BaCa2NP (space group P4/mmm), in the SrCa2NP lattice | rSCAN | calculated VBM–CBM gap 0.00 eV
Ba4Bi2Se (space group I4/mmm) | r²SCAN | calculated VBM–CBM gap 0.69 eV
BaSrCo2O6 (space group P4/mmm), started as P4/mmm | r²SCAN | calculated VBM–CBM gap 0.00 eV
PbAg2S2 (space group I41/amd) | HLE17 | calculated VBM–CBM gap 1.98 eV
C5H4F2OS2 (space group C2/c) | HSE06+D3(BJ) | calculated VBM–CBM gap 4.52 eV
Hg4ZnSeTe4 (space group R3m), +1% uniaxial strain along [0001], other dimensions held | GAM | calculated VBM–CBM gap 0.00 eV
Sn3Cl2Br4 (space group P-3m1) | HSE12s | calculated VBM–CBM gap 2.78 eV
Ta2NbMo3 (space group I4/mmm), I4/mmm ordering, 67% unlike pairs | vdW-DF3-opt2 | calculated VBM–CBM gap 0.00 eV
HfRh3B (space group Pm-3m) | HSE06 | calculated VBM–CBM gap 0.00 eV
Ga2AlNAs2 (space group P-3m1), in the In2AlNAs2 lattice | HSE12 | calculated VBM–CBM gap 0.00 eV
Ce2STeH2 (space group P-3m1) | LDA | calculated VBM–CBM gap 0.00 eV
V4Pd4AgAu3 (space group C2) | r²SCAN | calculated VBM–CBM gap 0.00 eV
Ni2CuSn (space group Fm-3m), +3% uniaxial strain along [110], other dimensions held | r2SCAN+SOC | calculated VBM–CBM gap 0.00 eV
Ba7Sb3N2 (space group I4/mmm) | mTASK | calculated VBM–CBM gap 0.00 eV
Ti3Pt4Bi4 (space group I-42m), biaxially strained by -1% in the (100) plane | PBEsol | calculated VBM–CBM gap 0.27 eV
Ag2AsPO6 (space group C2/m) | HSE06 | calculated VBM–CBM gap 3.00 eV
MnIrCoPb (space group F-43m) | HSE12s | calculated VBM–CBM gap 0.00 eV
Pb4GeS2Se3 (space group R-3m), -1.5% biaxial strain in the (11-20) plane | PBEsol | calculated VBM–CBM gap 0.00 eV
Mo2WSnS8 (space group Amm2) | HISS | calculated VBM–CBM gap 0.00 eV
LiMgPt3Si (space group R3m) | optB86b-vdW | calculated VBM–CBM gap 0.00 eV
VRe (space group R-3m) | r²SCAN | calculated VBM–CBM gap 0.00 eV
RbPbRhF6 (space group F-43m), under 4 GPa | r²SCAN | calculated VBM–CBM gap 2.55 eV
Nb3Ru6Ti2Al (space group Immm) | HSE03 | calculated VBM–CBM gap 0.00 eV
ordered TaTe0.25S1.75 (space group R3m) | MS1 | calculated VBM–CBM gap 0.00 eV
Zn3Al2Se6 (space group R3) | AM05+U | calculated VBM–CBM gap 1.91 eV
KAg3ZnC6N6 (space group P312) | HSE06 | calculated VBM–CBM gap 3.86 eV
Rb2CaMgSb2 (space group P-4m2), uniaxial strain ∥ [001]: +0.5% | SCAN0 | calculated VBM–CBM gap 2.64 eV
Pb2SnZnS4 (space group Pm) | PBEsol | calculated VBM–CBM gap 1.05 eV
InAlS3 (space group P63/mmc), -2% biaxial strain in the (10-10) plane | PBEsol | calculated VBM–CBM gap 1.17 eV
RhSBr (space group P3m1) | DD-RSH-CAM | calculated VBM–CBM gap 1.94 eV
AgCu3S2 (space group R-3m), on the lattice of NaCu3S2 | HSE06 | calculated VBM–CBM gap 0.00 eV
CoZr4N5 (space group I4/m), spins antiparallel between neighbouring (001) planes | HSE06 | calculated VBM–CBM gap 0.00 eV